{"formula": "aqueous conversion of [Ce(C6H5O7)(OH)(H2O)4] (square antiprismatic, singlet, ligand bound by 1 alcohol O and 2 carboxyl O, protonated at carboxyl O) to [Ce(C6H5O7)(OH)(H2O)3] (capped octahedral, singlet, ligand bound by 1 alcohol O and 2 carboxyl O, protonated at carboxyl O)", "case": "balanced by liquid water; ligand, in any protonation state: citrate", "xc": "PBE0-D3(BJ)/SMD//B3LYP-D4 with no outer waters", "remark": "not checked against measurements", "standard free energy change ΔG° at 25 °C [kJ/mol]": -3.9}
{"formula": "aqueous conversion of [Fe(C10H13N2O8)(H2O)] (distorted octahedral, sextet, ligand bound by 2 amine N and 3 carboxyl O, protonated at carboxyl O) to [Fe(C10H13N2O8)] (octahedral, sextet, ligand bound by 2 amine N and 4 carboxyl O, protonated at carboxyl O)", "case": "balanced by liquid water; ligand, in any protonation state: ethylenediaminetetraacetate", "xc": "ωB97M-V/SMD//B3LYP-D4 with no outer waters", "remark": "not checked against measurements", "standard free energy change ΔG° at 25 °C [kJ/mol]": -3.4}
{"formula": "aqueous conversion of [VO(C6H5O7)(OH)(H2O)]⁻ (distorted octahedral, singlet, ligand bound by 1 alcohol O and 2 carboxyl O, protonated at carboxyl O) to [VO2(C6H6O7)(H2O)]⁻ (trigonal bipyramidal, singlet, ligand bound by 1 alcohol O and 1 carboxyl O, protonated at carboxyl O ×2)", "case": "balanced by liquid water; ligand, in any protonation state: citrate", "xc": "r2SCAN-D4/SMD//B3LYP-D4 with no outer waters", "remark": "not checked against measurements", "standard free energy change ΔG° at 25 °C [kJ/mol]": 7.4}
{"formula": "aqueous conversion of [Cd(C2O4)(OH)(H2O)2]⁻ (distorted trigonal bipyramidal, singlet, ligand bound by 2 carboxyl O) to [Cd(C2O4)(OH)(H2O)]⁻ (tetrahedral, singlet, ligand bound by 2 carboxyl O)", "case": "balanced by liquid water; ligand, in any protonation state: oxalate", "xc": "ωB97M-V/SMD//B3LYP-D4 with no outer waters", "remark": "not checked against measurements", "standard free energy change ΔG° at 25 °C [kJ/mol]": 2.9}
{"formula": "aqueous conversion of [As(C3H2O4)(OH)2]⁻ (seesaw, singlet, ligand bound by 2 carboxyl O) to [AsO(C3H2O4)]⁻ (trigonal pyramidal, singlet, ligand bound by 2 carboxyl O)", "case": "balanced by liquid water; ligand, in any protonation state: malonate", "xc": "r2SCAN-D4/SMD//B3LYP-D4 with no outer waters", "remark": "not checked against measurements", "standard free energy change ΔG° at 25 °C [kJ/mol]": 12.8}
{"formula": "aqueous conversion of [Ru(C2H6O7P2)(H2O)4] (octahedral, singlet, ligand bound by 2 phosphoryl O, protonated at alcohol O and phosphoryl O ×2) to [Ru(C2H6O7P2)(H2O)5] (octahedral, singlet, ligand bound by 1 phosphoryl O, protonated at alcohol O and phosphoryl O ×2)", "case": "balanced by liquid water; ligand, in any protonation state: 1-hydroxyethane-1,1-diphosphonate", "xc": "r2SCAN-D4/SMD//B3LYP-D4 with no outer waters", "remark": "not checked against measurements", "standard free energy change ΔG° at 25 °C [kJ/mol]": 6.8}
{"formula": "aqueous conversion of [CuF3(H2O)3] (octahedral, triplet) to [CuF3(H2O)2] (square pyramidal, singlet)", "case": "balancing H2O in the liquid state", "xc": "LC-ωPBE-D3(BJ)/SMD//B3LYP-D4 with no outer waters", "remark": "not checked against measurements", "standard free energy change ΔG° at 25 °C [kJ/mol]": 8.3}
{"formula": "aqueous conversion of [Ru(C2H5O7P2)(OH)(H2O)2] (octahedral, triplet, ligand bound by 1 alcohol O and 2 phosphoryl O, protonated at phosphoryl O ×2) to [Ru(C2H6O7P2)(OH)2(H2O)2] (octahedral, triplet, ligand bound by 2 phosphoryl O, protonated at alcohol O and phosphoryl O ×2)", "case": "balanced by liquid water; ligand, in any protonation state: 1-hydroxyethane-1,1-diphosphonate", "xc": "ωB97M-V/SMD//B3LYP-D4 with no outer waters", "remark": "not checked against measurements", "standard free energy change ΔG° at 25 °C [kJ/mol]": 9.9}
{"formula": "aqueous conversion of [V(C6H4O2)(H2O)4]⁺ (octahedral, triplet, ligand bound by 2 phenolic O) to [V(C6H5O2)(OH)(H2O)4]⁺ (octahedral, triplet, ligand bound by 1 phenolic O, protonated at phenolic O)", "case": "balanced by liquid water; ligand, in any protonation state: catecholate", "xc": "ωB97M-V/SMD//B3LYP-D4 with 12 explicit outer waters and a learned potential's vibrations", "remark": "not checked against measurements; unsure by about 10 kJ/mol", "standard free energy change ΔG° at 25 °C [kJ/mol]": 46.0}
{"formula": "the aqueous conversion of [MoOF(OH)3(H2O)]⁻ (distorted octahedral, doublet) to [MoOF(OH)3]⁻ (square pyramidal, doublet)", "case": "balanced by liquid water", "xc": "LC-ωPBE-D3(BJ)/SMD//B3LYP-D4 with no outer waters", "remark": "not checked against measurements", "standard free energy change ΔG° at 25 °C [kJ/mol]": -18.9}
{"formula": "aqueous conversion of [Bi(C2H5O7P2)(H2O)4] (roughly pentagonal bipyramidal, singlet, ligand bound by 1 alcohol O and 2 phosphoryl O, protonated at phosphoryl O ×2) to [Bi(C2H5O7P2)(H2O)3] (square pyramidal, singlet, ligand bound by 2 phosphoryl O, protonated at alcohol O and phosphoryl O)", "case": "balanced by liquid water; ligand, in any protonation state: 1-hydroxyethane-1,1-diphosphonate", "xc": "r2SCAN-D4/SMD//B3LYP-D4 with no outer waters", "remark": "not checked against measurements", "standard free energy change ΔG° at 25 °C [kJ/mol]": 8.5}
{"formula": "aqueous conversion of [VF3(OH)(H2O)2]⁻ (distorted octahedral, triplet) to [VF3(OH)]⁻ (tetrahedral, triplet)", "case": "balancing H2O in the liquid state", "xc": "LC-ωPBE-D3(BJ)/SMD//B3LYP-D4 with no outer waters", "remark": "not checked against measurements", "standard free energy change ΔG° at 25 °C [kJ/mol]": 2.0}
{"formula": "aqueous conversion of [Pt(SO4)2(H2O)2]²⁻ (square planar, singlet, ligand bound by 2 sulfuryl O) to [Pt(SO4)2]²⁻ (square planar, singlet, ligand bound by 4 sulfuryl O)", "case": "balanced by liquid water; ligand, in any protonation state: sulfate", "xc": "PBE0-D3(BJ)/SMD//B3LYP-D4 with no outer waters", "remark": "not checked against measurements", "standard free energy change ΔG° at 25 °C [kJ/mol]": 9.7}
{"formula": "aqueous conversion of [Hf(C6H4O2)(H2O)6]²⁺ (dodecahedral, singlet, ligand bound by 2 phenolic O) to [Hf(C6H4O2)(H2O)5]²⁺ (capped trigonal prismatic, singlet, ligand bound by 2 phenolic O)", "case": "balanced by liquid water; ligand, in any protonation state: catecholate", "xc": "PBE0-D3(BJ)/SMD//B3LYP-D4 with no outer waters", "remark": "not checked against measurements", "standard free energy change ΔG° at 25 °C [kJ/mol]": -4.4}
{"formula": "aqueous conversion of [Zr(C6H10NO4)(OH)(H2O)2] (capped octahedral, singlet, ligand bound by 2 alcohol O, 1 amine N and 1 carboxyl O) to [Zr(C6H11NO4)(OH)2(H2O)] (pentagonal bipyramidal, singlet, ligand bound by 1 alcohol O, 1 alcohol OH, 1 amine N and 1 carboxyl O, protonated at coordinated alcohol O)", "case": "balanced by liquid water; ligand, in any protonation state: bicinate", "xc": "ωB97M-V/SMD//B3LYP-D4 with no outer waters", "remark": "not checked against measurements", "standard free energy change ΔG° at 25 °C [kJ/mol]": -0.4}
{"formula": "the aqueous conversion of [Fe(C2H8N2)2(H2O)2]²⁺ (octahedral, quintet, ligand bound by 4 amine N) to [Fe(C2H8N2)2(H2O)]²⁺ (trigonal bipyramidal, quintet, ligand bound by 4 amine N)", "case": "balanced by liquid water; ligand, in any protonation state: ethylenediamine", "xc": "r2SCAN-D4/SMD//B3LYP-D4 with no outer waters", "remark": "not checked against measurements", "standard free energy change ΔG° at 25 °C [kJ/mol]": 11.5}
{"formula": "the aqueous conversion of [WF2(OH)4]²⁻ (octahedral, triplet) to [WO2F2]²⁻ (square planar, singlet)", "case": "balanced by liquid water", "xc": "LC-ωPBE-D3(BJ)/SMD//B3LYP-D4 with no outer waters", "remark": "not checked against measurements", "standard free energy change ΔG° at 25 °C [kJ/mol]": 50.4}
{"formula": "aqueous conversion of [VO(C6H5O2)2(H2O)2]⁺ (distorted octahedral, singlet, ligand bound by 2 phenolic O and 1 phenolic OH, protonated at coordinated phenolic O and phenolic O) to [VO(C6H5O2)2(H2O)3]⁺ (octahedral, singlet, ligand bound by 2 phenolic O, protonated at phenolic O ×2)", "case": "balanced by liquid water; ligand, in any protonation state: catecholate", "xc": "ωB97M-V/SMD//B3LYP-D4 with no outer waters", "remark": "not checked against measurements", "standard free energy change ΔG° at 25 °C [kJ/mol]": 27.4}
{"formula": "the aqueous conversion of [Co(C3H4N2)2(OH)(H2O)3]⁺ (octahedral, quartet, ligand bound by 2 ring N, protonated at ring N ×2) to [Co(C3H4N2)2(OH)(H2O)2]⁺ (trigonal bipyramidal, quartet, ligand bound by 2 ring N, protonated at ring N ×2)", "case": "balanced by liquid water; ligand, in any protonation state: pyrazole", "xc": "r2SCAN-D4/SMD//B3LYP-D4 with no outer waters", "remark": "not checked against measurements", "standard free energy change ΔG° at 25 °C [kJ/mol]": -5.1}
{"formula": "aqueous conversion of [FeI2(H2O)4]⁺ (octahedral, sextet) to [FeI2(H2O)3]⁺ (trigonal bipyramidal, sextet)", "case": "balancing H2O in the liquid state", "xc": "ωB97M-V/SMD//B3LYP-D4 with no outer waters", "remark": "not checked against measurements", "standard free energy change ΔG° at 25 °C [kJ/mol]": 17.9}
{"formula": "aqueous conversion of [Sr(SO4)(OH)(H2O)5]⁻ (capped trigonal prismatic, singlet, ligand bound by 1 sulfuryl O) to [Sr(SO4)(OH)(H2O)4]⁻ (capped trigonal prismatic, singlet, ligand bound by 2 sulfuryl O)", "case": "balanced by liquid water; ligand, in any protonation state: sulfate", "xc": "PBE0-D3(BJ)/SMD//B3LYP-D4 with no outer waters", "remark": "not checked against measurements", "standard free energy change ΔG° at 25 °C [kJ/mol]": -2.3}
{"formula": "aqueous conversion of [Bi(C2H7O7P2)(H2O)7]²⁺ (dodecahedral, singlet, ligand bound by 1 phosphoryl O, protonated at alcohol O and phosphoryl O ×3) to [Bi(C2H7O7P2)(H2O)6]²⁺ (square antiprismatic, singlet, ligand bound by 2 phosphoryl O, protonated at alcohol O and phosphoryl O ×3)", "case": "balanced by liquid water; ligand, in any protonation state: 1-hydroxyethane-1,1-diphosphonate", "xc": "LC-ωPBE-D3(BJ)/SMD//B3LYP-D4 with no outer waters", "remark": "not checked against measurements", "standard free energy change ΔG° at 25 °C [kJ/mol]": -12.8}
{"formula": "aqueous conversion of [Sr(C6H5O2)(H2O)7]⁺ (square antiprismatic, singlet, ligand bound by 1 phenolic O, protonated at phenolic O) to [Sr(C6H5O2)(H2O)5]⁺ (pentagonal bipyramidal, singlet, ligand bound by 1 phenolic O and 1 phenolic OH, protonated at coordinated phenolic O)", "case": "balanced by liquid water; ligand, in any protonation state: catecholate", "xc": "ωB97M-V/SMD//B3LYP-D4 with no outer waters", "remark": "not checked against measurements", "standard free energy change ΔG° at 25 °C [kJ/mol]": -2.5}
{"formula": "aqueous conversion of [WF2(OH)2(H2O)2] (distorted octahedral, triplet) to [WF2(OH)2(H2O)] (trigonal bipyramidal, triplet)", "case": "balancing H2O in the liquid state", "xc": "r2SCAN-D4/SMD//B3LYP-D4 with no outer waters", "remark": "not checked against measurements", "standard free energy change ΔG° at 25 °C [kJ/mol]": 17.0}